aqueous conversion of [Zr(C2O4)(H2O)6]²⁺ (dodecahedral, singlet, ligand bound by 2 carboxyl O) to [Zr(C2O4)(H2O)7]²⁺ (capped square antiprismatic, singlet, ligand bound by 2 carboxyl O), balanced by liquid water; ligand, in any protonation state: oxalate / r2SCAN-D4/SMD//B3LYP-D4 with no outer waters (remark: not checked against measurements) / standard Gibbs energy change at 25 °C: 30.6 kJ mol⁻¹